DFT results

- gas-phase ion-pair formation e⁻ + Co(CO)2(NO)(CNMe) → Co(CO)2(NO)⁺ + CNMe⁻ (as loosely held pieces) + e⁻, CNMe: methyl isocyanide: B2GP-PLYP-D3(BJ)//ωB97X-D3(BJ) (remark: not checked against measurements) thermochemical onset at 0 K 9.28 eV
- freestanding Hf$_{0.5}$Zr$_{0.5}$O$_2$ membrane with (112) faces and 8 cation layers, derived from the tetragonal P42/nmc polymorph, indices based on a 3.6 × 3.6 × 5.2 Å unit cell, alternating Hf/Zr layers, 3 substitution(s) of 2 F for one O per 37 Å² on each side: r2SCAN on r2SCAN+rVV10 geometries (remark: not checked against measurements; the film left that phase as it relaxed, and what it became depends on the search) surface excess energy per unit area, averaged over the top and bottom surfaces and referenced to the crystal and free HF and H$_2$O at 0 K -1.338 J m⁻², energy above the monoclinic bulk (space group P21/c), with HF and H$_2$O referenced to the free molecules at 0 K -268.6 meV per cation, magnitude of the vacuum potential step across the slab 0.01 eV